r²SCAN+U+rVV10 gives double perovskite Y₂NiMnO₆ a density of 5.98 g/cm³ and an energy above competing phases of -42 meV/atom.